Calculated properties

Formula  System  Theory  Σq_IAO(outer H2O) [e]
[Ga(C6H19N4)(OH)(H2O)2]³⁺(aq)  octahedral, singlet, ligand bound by 3 amine N, protonated at amine N; ligand, in any protonation state: triethylenetetramine  ωB97M-V/SMD//B3LYP-D4 with 12 explicit outer waters  0.47
aqueous [Ta(C5H9NO2)(OH)5]  octahedral, singlet, ligand bound by 1 carboxyl O, protonated at amine N; ligand, in any protonation state: L-prolinate  ωB97M-V/SMD//B3LYP-D4 with 12 explicit outer waters  -0.05
aqueous [Mo(C2H4NO2)(OH)3(H2O)]  octahedral, triplet, ligand bound by 1 amine N and 1 carboxyl O; ligand, in any protonation state: glycinate  ωB97M-V/SMD//B3LYP-D4 with 12 explicit outer waters  0.03
aqueous-phase [Hf(H3SiO4)2(H2O)6]2+  dodecahedral, singlet, ligand bound by 2 O, protonated at O ×6; ligand, in any protonation state: silicate  ωB97M-V/SMD//B3LYP-D4 with 12 explicit outer waters  0.89